Within optB88-vdW//rev-vdW-DF2, adsorbed O2 on Me-amd-precovered (2.4 nm⁻²) Ru(10-15) (1.69 nm² cell, Me-amd: N,N'-dimethylacetamidinate) (remark: the same calculation in rev-vdW-DF2 missed its lab check on clean surfaces; an adsorbed state may be short-lived; it may split as it lands; the clean surface's cell may differ in width) is found to have an adsorption energy difference from the bare surface (positive if weaker) of 0.49 eV.
Within RPBE//rev-vdW-DF2, SiHCl2* on Ni/Si-terminated NiSi(111) bearing 1.9 pre-adsorbed N,N′-dimethylacetamidinate (Me-amd) ligands per nm² (1.54 nm² cell, Me-amd: N,N'-dimethylacetamidinate) (remark: the same calculation in rev-vdW-DF2 missed its lab check on clean surfaces; the layer rearranges into a higher form than its reference, and a lower one may exist; the search may have missed a lower arrangement of the layer; the clean surface's cell may differ in width) is found to have an adsorption energy difference from the bare surface (positive if weaker) of -0.34 eV.
CH2* on Rh(111) at an acac precoverage of 1.9 nm⁻² (1.57 nm² cell, acac: acetylacetonate) was studied in RPBE//rev-vdW-DF2 (remark: the same calculation in rev-vdW-DF2 missed its lab check on clean surfaces; the clean surface's cell may differ in width), where its adsorption energy difference from the bare surface (positive if weaker) equals 0.36 eV.
Mo(N(CH3)2)4 adsorbed on the (321) face of molybdenum precovered with 5.4 silicon atoms per square nanometre (1.67 nm² cell) was studied in RPBE//rev-vdW-DF2 (remark: the same calculation in rev-vdW-DF2 missed its lab check on clean surfaces; an adsorbed state may be short-lived; the clean surface was searched harder than the layer; it binds differently on the clean surface), where its adsorption energy difference from the bare surface (positive if weaker) equals 1.23 eV.
Within optB88-vdW//rev-vdW-DF2, Al(CH3)3* on Al/Ni-terminated NiAl(110) bearing 3.0 pre-adsorbed N,N′-dimethylacetamidinate (Me-amd) ligands per nm² (1.64 nm² cell, Me-amd: N,N'-dimethylacetamidinate) (remark: the same calculation in rev-vdW-DF2 missed its lab check on clean surfaces; the clean surface's cell may differ in width; it binds differently on the clean surface) is found to have an adsorption energy difference from the bare surface (positive if weaker) of 0.33 eV.
Within rev-vdW-DF2, AlH(CH3)2 adsorbed on the CH3-precovered (7.8 nm⁻²), Al/Ir-terminated IrAl(110) surface (1.02 nm² cell) (remark: this method missed its lab check on clean surfaces; an adsorbed state may be short-lived; a bond is so stretched that an adsorbate may be little more than its pieces; it may split as it lands; it binds differently on the clean surface) is found to have an adsorption energy difference from the bare surface (positive if weaker) of 2.33 eV.
Within optB88-vdW//rev-vdW-DF2, HI adsorbed on Ir(111) precovered with 1.9 (MeCp) per nm² (1.61 nm² cell) (remark: the same calculation in rev-vdW-DF2 missed its lab check on clean surfaces; an adsorbed state may be short-lived; the clean surface was searched harder than the layer; the clean surface's cell may differ in width) is found to have an adsorption energy difference from the bare surface (positive if weaker) of 0.18 eV.
SiHCl3 on Si-terminated Mo3Si(110) with 16.3 O atoms per nm² preadsorbed (1.35 nm² cell) was studied in optB88-vdW//rev-vdW-DF2 (remark: the same calculation in rev-vdW-DF2 missed its lab check on clean surfaces; the surface itself rearranges; the layer rearranges into a lower form than its reference; the search may have missed a lower arrangement of the layer; may include a further rebuilding of the surface; it binds differently on the clean surface), where its adsorption energy difference from the bare surface (positive if weaker) equals 0.02 eV.
NbBr5 on Si-terminated NbSi2(10-12) with 5.2 I atoms per nm² preadsorbed (1.53 nm² cell) was studied in RPBE//rev-vdW-DF2 (remark: the same calculation in rev-vdW-DF2 missed its lab check on clean surfaces; an adsorbed state may be short-lived; it may split as it lands; it binds differently on the clean surface), where its adsorption energy difference from the bare surface (positive if weaker) equals 1.32 eV.
Within RPBE//rev-vdW-DF2, Al(CH3)3 adsorbed on the Al-terminated (110) face of Al3Ti after preadsorption of 3.6 N(CH3)2 species per nm² (1.4 nm² cell) (remark: the same calculation in rev-vdW-DF2 missed its lab check on clean surfaces; an adsorbed state may be short-lived; it may split as it lands; it binds differently on the clean surface) is found to have an adsorption energy difference from the bare surface (positive if weaker) of 0.31 eV.
CH3 adsorbed on Co/Si-terminated CoSi(100) precovered with 0.6 iPr-dad per nm² (1.56 nm² cell, iPr-dad: 1,4-diisopropyl-1,4-diazabutadiene) was studied in optB88-vdW//rev-vdW-DF2 (remark: the same calculation in rev-vdW-DF2 missed its lab check on clean surfaces; the clean surface's cell may differ in width), where its adsorption energy difference from the bare surface (positive if weaker) equals -0.03 eV.
Within optB88-vdW//rev-vdW-DF2, AlCl3 adsorbed on Al-terminated RuAl(100) precovered with 1.9 chd per nm² (1.61 nm² cell, chd: 1,3-cyclohexadiene) (remark: the same calculation in rev-vdW-DF2 missed its lab check on clean surfaces; the clean surface's cell may differ in width) is found to have an adsorption energy difference from the bare surface (positive if weaker) of -0.19 eV.
WO2 adsorbed on Si-terminated tetragonal WSi2(112) precovered with 12.1 O per nm² (1.24 nm² cell) was studied in rev-vdW-DF2 (remark: this method missed its lab check on clean surfaces; the surface itself rearranges; the layer rearranges into a higher form than its reference, and a lower one may exist; an adsorbed state may be short-lived; may include a further rebuilding of the surface; the clean surface was searched harder than the layer), where its adsorption energy difference from the bare surface (positive if weaker) equals 1.01 eV.
Co(EtCp)2 adsorbed on Si-terminated CoSi2(111) precovered with 2.0 (EtCp) per nm² (1.49 nm² cell) was studied in r²SCAN+rVV10//rev-vdW-DF2 (remark: the same calculation in rev-vdW-DF2 missed its lab check on clean surfaces; includes a transfer of charge that depends on the cell, and is probably overstated; the search may have missed a lower arrangement of the layer), where its adsorption energy difference from the bare surface (positive if weaker) equals 0.95 eV.
Al(C2H5)3 on Al-terminated Al3Ta(110) with 7.2 Cl atoms per nm² preadsorbed (1.4 nm² cell) was studied in r²SCAN+rVV10//rev-vdW-DF2 (remark: the same calculation in rev-vdW-DF2 missed its lab check on clean surfaces; the surface itself rearranges; the layer rearranges into a lower form than its reference; an adsorbed state may be short-lived; it may split as it lands; may include a further rebuilding of the surface; it binds differently on the clean surface), where its adsorption energy difference from the bare surface (positive if weaker) equals 0.71 eV.
Within optB88-vdW//rev-vdW-DF2, Ta(CH3)3Cl2 adsorbed on the Si-terminated (10-12) face of TaSi2 after preadsorption of 3.9 N(CH3)2 species per nm² (1.53 nm² cell) (remark: the same calculation in rev-vdW-DF2 missed its lab check on clean surfaces; it binds differently on the clean surface) is found to have an adsorption energy difference from the bare surface (positive if weaker) of 0.41 eV.
AlH(CH3)2* on Al/Sc-terminated Al3Sc(111) bearing 2.5 pre-adsorbed N,N′-dimethylacetamidinate (Me-amd) ligands per nm² (2.03 nm² cell, Me-amd: N,N'-dimethylacetamidinate) was studied in optB88-vdW//rev-vdW-DF2 (remark: the same calculation in rev-vdW-DF2 missed its lab check on clean surfaces; an adsorbed state may be short-lived; the clean surface's cell may differ in width), where its adsorption energy difference from the bare surface (positive if weaker) equals -0.09 eV.
Within rev-vdW-DF2, SiH3N(CH3)2 on Si-terminated NiSi2(111) with 15.6 Ni atoms per nm² preadsorbed (1.15 nm² cell) (remark: this method missed its lab check on clean surfaces; it binds differently on the clean surface) is found to have an adsorption energy difference from the bare surface (positive if weaker) of -1.44 eV.